First-principles data

Ti2TaMo3 [Cmmm], +2% uniaxial strain along [100] / HSE06 hybrid DFT / lowest zone-centre optic mode frequency (negative when imaginary) 121.6 cm-1
KAgTiF6 [P312], on the lattice of KAgZrF6 / r2SCAN meta-GGA / lowest zone-centre optic mode frequency (negative when imaginary) 32.58 cm-1 / ⟨ε_∞⟩ 2.141 / long-wavelength index of refraction (isotropic average) 1.463 / birefringence (n_e − n_o) -0.101